First-principles data

r2SCAN with a full core hole predicts that an O atom (of a hydroxyl; neighbours In at 2.13 Å (which has 6 O), In at 2.13 Å (5 O); H at 0.972 Å; 0.97 Å from the defect) at interstitial H (charge +1; as a hydroxyl; nearest metals In at 2.6 Å, In at 2.7 Å, Zn at 2.8 Å, Zn at 3.0 Å and In at 3.1 Å) in a-InGaZnO4 at a low density of 5.53 g/cm³ (remark: such values missed their lab check; a learned potential made the glass) has a ΔE_onset (O K-edge XAS, relative to the same atom without the defect) of 2.27 eV and a shift in the center of gravity of the O K-edge absorption relative to the same atom without the defect of 0.94 eV.